First-principles data

Task: estimate the r2SCAN on HSE06 geometries result for a Ni_Ge center in rutile germanium(IV) oxide [No. 136] (charge -1, spin 1/2, about D2h symmetry, nucleus: Ge with 6 O at 1.81 to 1.92 Å, 3.43 Å from the atom with the most spin, mean of 4 alike) (remark: the isotropic part lacks core polarization).
Answer: ⁷³Ge Fermi contact hyperfine interaction -5.72 MHz and b(⁷³Ge) (hyperfine tensor with A∥ = a + 2b) -0.29 MHz